First-principles data

r²SCAN+D4 gives Pt3Se4 (R-3m) a modulus of rigidity (G) of 34 GPa and a Young's modulus (Y) of 87 GPa.
r²SCAN+rVV10 predicts that wurtzite-derived Zn2PN3 has a modulus of rigidity (G) of 104 GPa and a Young's modulus (Y) of 266 GPa.
DFT-r2SCAN predicts that RhCuGa2 (Cmme, orthorhombic) has a modulus of rigidity (G) of 81 GPa and a Young's modulus (Y) of 209 GPa.
DFT-r2SCAN predicts that RuCu2Ga7 (P4/mnc, tetragonal) has a modulus of rigidity (G) of 59 GPa and a Young's modulus (Y) of 151 GPa.
DFT-r2SCAN gives GaAlTe3 (Cc, monoclinic) a modulus of rigidity (G) of 18 GPa and a Young's modulus (Y) of 44 GPa.
r²SCAN+rVV10 gives YSc3S6 (P21/m, monoclinic) a modulus of rigidity (G) of 43 GPa and a Young's modulus (Y) of 112 GPa.
DFT-r2SCAN predicts that CoNi4H (R-3m, rhombohedral) has a modulus of rigidity (G) of 95 GPa and a Young's modulus (Y) of 250 GPa.
r²SCAN+rVV10 predicts that MgZrN2 (I41/amd) has a modulus of rigidity (G) of 145 GPa and a Young's modulus (Y) of 352 GPa.
r²SCAN+rVV10 gives CaY3Se4 (I4/mmm, tetragonal) a modulus of rigidity (G) of 43 GPa and a Young's modulus (Y) of 109 GPa.
DFT-PBEsol gives Zr2CuSb3 (P-4m2, tetragonal) a modulus of rigidity (G) of 51 GPa and a Young's modulus (Y) of 130 GPa.
DFT-r2SCAN gives Sc2Sn5 (Pmmn, orthorhombic) a modulus of rigidity (G) of 39 GPa and a Young's modulus (Y) of 99 GPa.
r²SCAN+rVV10 predicts that BaAgBiSe3 (P21/m, monoclinic) has a modulus of rigidity (G) of 22 GPa and a Young's modulus (Y) of 56 GPa.
r²SCAN+U gives BiFeO4 (I41md, tetragonal) a modulus of rigidity (G) of 75 GPa and a Young's modulus (Y) of 197 GPa.
r²SCAN+rVV10 gives K3SbSe4 (R3c, rhombohedral) a modulus of rigidity (G) of 6 GPa and a Young's modulus (Y) of 17 GPa.
r²SCAN+rVV10 gives La2Sn5 (Cmmm) a modulus of rigidity (G) of 33 GPa and a Young's modulus (Y) of 84 GPa.
DFT-r2SCAN gives La4Ge2Bi (I-42d, tetragonal) a modulus of rigidity (G) of 26 GPa and a Young's modulus (Y) of 67 GPa.
r²SCAN+D4 predicts that TiSeBr (P21/m, monoclinic) has a modulus of rigidity (G) of 20 GPa and a Young's modulus (Y) of 47 GPa.
DFT-r2SCAN gives TmMnGe (Pnma) a modulus of rigidity (G) of 61 GPa and a Young's modulus (Y) of 149 GPa.
r²SCAN+rVV10 gives Cu2WTe4 (I-42m) a modulus of rigidity (G) of 18 GPa and a Young's modulus (Y) of 44 GPa.
DFT-r2SCAN gives tetradymite-type Hf2PTe2 (R-3m) a modulus of rigidity (G) of 22 GPa and a Young's modulus (Y) of 54 GPa.
DFT-r2SCAN predicts that Ta2NbB2 (P4/mbm, tetragonal) has a modulus of rigidity (G) of 192 GPa and a Young's modulus (Y) of 464 GPa.
DFT-r2SCAN predicts that Ba4Ir3O10 (Cmce, orthorhombic) has a modulus of rigidity (G) of 48 GPa and a Young's modulus (Y) of 126 GPa.
DFT-r2SCAN predicts that Ti4WIr3 (I4/mmm, tetragonal) has a modulus of rigidity (G) of 84 GPa and a Young's modulus (Y) of 225 GPa.
DFT-r2SCAN predicts that BiTaO4 (Pnna, orthorhombic) has a modulus of rigidity (G) of 49 GPa and a Young's modulus (Y) of 126 GPa.